| formula | symmetry | system | functional | remark | result |
|---|---|---|---|---|---|
| bismuth copper selenium oxide | P4/nmm | point defect Bi_Cu, in the growth limit that most favours this defect | r²SCAN with HSE06 band edges | further charges may be stable | E_form (EF at midgap) 2.20 eV |
| Cu2CdSiSe3S | Cm | point defect Li_Cd | r²SCAN with HSE06 band edges | - | (0/-1) acceptor level above the valence band 0.08 eV; (0/-1) acceptor level below the conduction band 1.60 eV |
| C5H3CuN5O2 | C2/c | - | hybrid DFT (HSE06) | - | theoretical 1L band gap 2.97 eV |
| Nb2SiSe4(001) slab | P21/c | terminated by 2 Se over Nb2Si | r²SCAN+rVV10 | - | cleavage energy Ecl 21.6 meV/Å^2; half the trace of the surface stress tensor (tensile positive) 0.1 N/m |
| zircon-type scandium orthoarsenate | I41/amd | point defect Sc_i, in the growth limit that most favours this defect | r²SCAN with HSE06 band edges | - | E_form (EF at midgap) 4.34 eV |
| sodium metathioborate | R-3c | point defect V_S, on the 18e position, fractional coordinates 0.24, 0, 0.25 | r²SCAN with HSE06 band edges | further charges may be stable | zero-phonon line (ZPL) for hole capture at q = 0 1.86 eV; lattice relaxation energy for hole capture by the 0 charge state 1.07 eV; ⟨ħω⟩ (h⁺ capture, initial q = 0) 56 meV; lower-bound Huang-Rhys factor for capture of a hole by the defect with charge 0 19.2; classical NMP hole-capture barrier (initial charge state 0) 0.15 eV; emission peak energy for radiative hole capture in charge state 0 0.79 eV |
| W2As3 | C2/m | - | DFT (r2SCAN) | - | N(EF) including spin-orbit coupling 0.34 per eV per atom |
| TiV3O7 | P1 | randomly substituted solid solution | r²SCAN+U | - | volume 10.3 Å³ per atom |